DFT results

[PBEsol+DMFT] RuCo3Ni3 (R3m): largest paramagnetic-state d-shell local moment at long times = 0.958 μB, maximum short-time (τ = 0) d-shell moment = 1.688 μB, mass enhancement factor = 2.230
[PBEsol+DMFT] hexagonal RuN3O3I (P6_3mc), fixed RuN3O3Br cell: largest paramagnetic-state d-shell local moment at long times = 0.000 μB, maximum short-time (τ = 0) d-shell moment = 1.619 μB
[PBEsol+DMFT] tetragonal RuFeCoGa (P-42m): largest paramagnetic-state d-shell local moment at long times = 2.574 μB, maximum short-time (τ = 0) d-shell moment = 2.796 μB
[PBEsol+DMFT] hexagonal Fe6GaGe2 (P-62m): largest paramagnetic-state d-shell local moment at long times = 1.393 μB, maximum short-time (τ = 0) d-shell moment = 2.153 μB, mass enhancement factor = 2.949
[PBEsol+DMFT] MnIrZn4 (C2/m), +1.5% uniaxial strain along [100]: largest paramagnetic-state d-shell local moment at long times = 3.341 μB, maximum short-time (τ = 0) d-shell moment = 3.488 μB
[PBEsol+DMFT] Heusler LuNi2Sn (Fm-3m): largest paramagnetic-state d-shell local moment at long times = 0.089 μB, maximum short-time (τ = 0) d-shell moment = 0.971 μB, mass enhancement factor = 1.306
[PBEsol+DMFT] MnFeCo3Ni2Pd (C2/c): largest paramagnetic-state d-shell local moment at long times = 3.540 μB, maximum short-time (τ = 0) d-shell moment = 3.700 μB
[PBEsol+DMFT] orthorhombic VMnIrRh (Pmmm), (001)-plane biaxial strain: +3%: largest paramagnetic-state d-shell local moment at long times = 1.978 μB, maximum short-time (τ = 0) d-shell moment = 2.744 μB, mass enhancement factor = 3.210
[PBEsol+DMFT] tetragonal MnRhCoAl (P4_2/mmc): largest paramagnetic-state d-shell local moment at long times = 3.521 μB, maximum short-time (τ = 0) d-shell moment = 3.692 μB
[PBEsol+DMFT] monoclinic ordered Pd4Te0.5Se0.5 (C2): largest paramagnetic-state d-shell local moment at long times = 0.039 μB, maximum short-time (τ = 0) d-shell moment = 0.708 μB, mass enhancement factor = 1.081
[PBEsol+DMFT] 211 MAX phase Nb2AlC: largest paramagnetic-state d-shell local moment at long times = 0.062 μB, maximum short-time (τ = 0) d-shell moment = 1.696 μB, mass enhancement factor = 1.081
[PBEsol+DMFT] orthorhombic FeGa2 (Fddd), fixed FeAl2 cell: largest paramagnetic-state d-shell local moment at long times = 0.163 μB, maximum short-time (τ = 0) d-shell moment = 1.748 μB
[PBEsol+DMFT] cubic V4CuTe8 (F-43m): largest paramagnetic-state d-shell local moment at long times = 1.559 μB, maximum short-time (τ = 0) d-shell moment = 2.355 μB, mass enhancement factor = 3.017
[PBEsol+DMFT] trigonal Co5Ru4Ni (P3m1): largest paramagnetic-state d-shell local moment at long times = 0.634 μB, maximum short-time (τ = 0) d-shell moment = 1.598 μB, mass enhancement factor = 1.829
[PBEsol+DMFT] hexagonal Ti3N (P6_322): largest paramagnetic-state d-shell local moment at long times = 0.096 μB, maximum short-time (τ = 0) d-shell moment = 1.597 μB, mass enhancement factor = 1.222
[PBEsol+DMFT] tetragonal Sr3Cu2Fe2O5S2 (I4/mmm), (001)-plane biaxial strain: -2%: largest paramagnetic-state d-shell local moment at long times = 4.604 μB, maximum short-time (τ = 0) d-shell moment = 4.640 μB